Q: What does r²SCAN give for hexagonal Co13Ti3 (space group P-6m2, No. 187) (remark: doubtful)?
A: The magnetic moment per atom is 1.03 μB/atom.

Q: What does HSE give for RhRu4Ni3 (space group P2/m)?
A: The θD from the mean sound velocity is 518.2 K.

Task: estimate the rVV10 result for orthorhombic RuOCl2 (space group Immm, No. 71).
Answer: density of electronic states g(E) within roughly 0.2 eV on either side of the Fermi level 0.264 states/eV per atom and average electron speed at the Fermi level 6.773 10⁵ m/s

Q: What does HSE12s give for tetragonal RhTi (space group P4/mmm, No. 123) (-3% uniaxial strain along [001])?
A: The average electron speed at the Fermi level is 5.750 10⁵ m/s.

Task: estimate the r²SCAN result for tetragonal NiFe5Mn2 (space group P4mm, No. 99).
Answer: magnetic moment per atom 2.61 μB/atom

Q: What does GGA-PBEsol give for monoclinic CoPd2NbSi4 (space group Pm, No. 6)?
A: The average volume per atom is 13.8 Å^3/atom.

Q: What does r2SCAN-L give for tetragonal NiPt2Fe (space group P4/mmm, No. 123)?
A: The density of electronic states g(E) within roughly 0.2 eV on either side of the Fermi level is 0.788 states/eV per atom, the average electron speed at the Fermi level is 3.483 10⁵ m/s, the spin polarisation in the vicinity of the Fermi level is -57.93 % and the maximum spin magnetic moment on a single atom is 3.235 μ_B.

Q: What does SCAN+rVV10 give for monoclinic gallium antimonate (GaSbO4) (space group P2/c, No. 13)?
A: The strong-absorption edge at α = 10 × 10⁴ cm⁻¹ is 4.323 eV, the spectral reflectance at 589 nm is 12.81 %, the refractive index n (λ = 589 nm) is 2.115, the imaginary part of the refractive index at 589 nm is 0.005, the refractive index n (λ = 193 nm) is 2.131 and the imaginary part of the refractive index at 193 nm is 0.477.

Q: What does mBEEF give for tetragonal ZnNiC4N4 (space group P42/mcm, No. 132)?
A: The theoretical direct band gap is 3.546 eV.

Task: estimate the r²SCAN result for hexagonal Ti2N2Se (space group P63/mmc, No. 194) (on the lattice of Hf2N2Se).
Answer: average nearest-neighbor distance ⟨dNN⟩ 2.189 Å and mean bond length between the Ti site and its 4 nearest neighbours 2.080 Å

Q: What does r2SCAN+rVV10 give for monoclinic Mo8W2Ta (space group C2/m, No. 12)?
A: The heat of formation is -0.06 eV atom⁻¹.

Task: estimate the HSE result for SrPdIn (space group Pnma).
Answer: density of electronic states g(E) within roughly 0.4 eV on either side of the Fermi level 0.428 states/eV per atom

Task: estimate the r²SCAN result for hexagonal cadmium telluride (+3% shear strain between [0001] and [11-20]).
Answer: electron effective mass 0.09 m_e
In the lab, unstrained CdTe (F-43m) shows an electron mass of 0.11 m_e (density-of-states).

Q: What does GGA-PBEsol give for tetragonal Pd2TiHfGe4 (space group P4mm, No. 99) (on the lattice of HfTiNi2Ge4)?
A: The theoretical VBM–CBM gap is 0.00 eV.

Task: estimate the GGA-PBEsol result for tetragonal Nb2CuLaO7Cl (space group P4/mmm, No. 123).
Answer: magnetic moment per atom 0.04 μB/atom

Task: estimate the vdW-DF-C09 result for IrAg2CuAl4 (space group P3m1).
Answer: density of electronic states g(E) within roughly 0.2 eV on either side of the Fermi level 0.222 states/eV per atom